Simulation summary

With hybrid DFT (HSE06), we obtain for a (11-20) slab of PbMn2Cl6 (P-31m) (12.9 Å thick film) a computed E_gap of 4.26 eV.

With hybrid DFT (HSE06), we obtain for PdNiCu2 (R-3m) a computed E_gap of 0.00 eV.

Calculations on a (100) slab of Ca2Hf3O8 (C2/m) (15.7 Å thick film) with DFT (LDA) yield a computed E_gap of 3.59 eV.

Calculations on a (11-20) slab of Ta2NbVN4 (P-6m2) (5.8 Å thick film) with hybrid DFT (HSE06) (remark: doubtful) yield a computed E_gap of 0.00 eV.

Calculations on a (001) slab of CsAuSe3 (C2/c) (7.1 Å thick film) with DFT (r2SCAN) yield a computed E_gap of 1.73 eV.

Calculations on the (110) surface of Y5Pd4In (P4/mmm) (7.4 Å film) with DFT (PBEsol) yield a computed E_gap of 0.00 eV.

With hybrid DFT (HSE06), we obtain for SrPdCuAsSb (P4/nmm) a computed E_gap of 0.00 eV.

With hybrid DFT (HSE06), we obtain for a (110) slab of TiTaMoAl (P4mm) (4.6 Å thick film) a computed E_gap of 0.00 eV.